## Ga₂Pt₅Sc in Pbam
r2SCAN results
compression modulus: 187 GPa

## TaUO₅ in C2/c
r2SCAN+U results
compression modulus: 199 GPa

## CuGeO3 in P42/nmc
r2SCAN+U+rVV10 results
compression modulus: 99 GPa
experiment: CuGeO3 (Pmma): bulk modulus 40 GPa

## Zn7Ni11AlCmO32 in Cm
r2SCAN+U results
compression modulus: 166 GPa